crystal & case & method & remark & QTAIM charge of the attacked P center [e] & q_Bader(double-bond O) [e] & Bader charge of the fluorine from the molecule [e] & net Bader charge on the transferring H [e] \\
\hline
Si28B6P4O75 model of BPSG with three B and two P for every 14 Si & reaction P=O + HF → P(F)-OH of one molecule with one P=O bond, at one 1.45 Å bond picked as typical, with the attacked P bonded to O at 1.45, O at 1.57, O at 1.57 and O at 1.58 Å, and the double bond's O to P at 1.45 Å, the 2nd of 2 such, at the transition state & r2SCAN+rVV10 & the glass is a bond-switching model & 3.76 & -1.42 & -0.78 & 0.68 \\
amorphous phosphosilicate with a 1:8 phosphorus-to-silicon atom ratio (represented by Si32P4O74) & reaction P=O + HF → P(F)-OH of one molecule with one P=O bond, at one 1.46 Å bond picked for a low transition state, with the attacked P bonded to 4 O, and the double bond's O to 1 P, with the molecule beside it, before it reacts & r2SCAN+rVV10 & the glass is a bond-switching model & 3.78 & -1.48 & -0.81 & 0.76 \\